First-principles data

r²SCAN+rVV10 run on amorphous InGeSe (atomic ratio In:Ge:Se = 8:20:72) (remark: a learned potential made the glass) finished: volumetric mass density = 4.432 g/cm3, Young's modulus (Y) = 17.2 GPa, average coordination number = 2.67, mean bond length ⟨d⟩ = 2.443 Å, E_form = -0.223 eV atom⁻¹
r²SCAN+rVV10 run on amorphous Hf–Si–Al–O–N (14.9 at.% Hf, 11.6 at.% Si, 10.8 at.% Al, 49.5 at.% O and 13.2 at.% N) (remark: a learned potential made the glass) finished: volumetric mass density = 5.921 g/cm3, Young's modulus (Y) = 146 GPa, mean number of nearest neighbours around a cation = 4.96, mean bond length ⟨d⟩ = 1.933 Å, E_form = -2.88 eV atom⁻¹
r2SCAN run on amorphous In–Sn–Ga–O (22.4 at.% In, 10.2 at.% Sn, 5.3 at.% Ga and 62 at.% O) (remark: a learned potential made the glass) finished: total dielectric constant (electronic + ionic) = 14.9
r²SCAN+rVV10 run on amorphous Hf50Sr50 oxynitride with 38% N (remark: a learned potential made the glass) finished: volumetric mass density = 6.820 g/cm3, Young's modulus (Y) = 83.9 GPa, mean number of nearest neighbours around a cation = 5.54, mean bond length ⟨d⟩ = 2.355 Å, E_form = -2.66 eV atom⁻¹